{"compound": "perovskite-phase SrTiO3 with Ba occupying 4 of the Sr sites and Hf occupying 4 of the Ti sites in 8 formula units", "system": "SQS (one configuration), zero-stress relaxation, space group Cc", "method": "r2SCAN+rVV10", "remark": "not checked against measurements", "mean bond length of Sr [Å]": 2.792, "shortest bond of Sr [Å]": 2.595, "effective coordination number of Sr": 10.9, "largest displacement of Sr from its ideal site [Å]": 0.13, "mean bond length of Ba [Å]": 2.857, "shortest bond of Ba [Å]": 2.735}
{"compound": "perovskite-phase SrTiO3 with Ba occupying 6 of the Sr sites and Zr occupying 6 of the Ti sites in 8 formula units", "system": "one quasirandom arrangement, vanishing stress tensor, sp. gr. Cm", "method": "r2SCAN+rVV10", "remark": "not checked against measurements", "mean bond length of Sr [Å]": 2.818, "shortest bond of Sr [Å]": 2.630, "effective coordination number of Sr": 10.6, "largest displacement of Sr from its ideal site [Å]": 0.14, "mean bond length of Ba [Å]": 2.894, "shortest bond of Ba [Å]": 2.694}